{"compound": "La2Rh3Ge", "space_group": "#166", "method": "r²SCAN", "energy of formation [eV/atom]": -0.88}
{"compound": "MgLaNO", "space_group": "#123", "method": "HSE06", "energy of formation [eV/atom]": -1.81}
{"compound": "Cu2GeTe3", "space_group": "Imm2", "method": "PBEsol", "energy of formation [eV/atom]": -0.05, "experiment": "Cu2GeTe3 (phase not stated): formation enthalpy = -92 kJ/mol (298 K, EMF)"}
{"compound": "BeHg2Te3", "space_group": "#36", "method": "PBEsol", "energy of formation [eV/atom]": -0.20}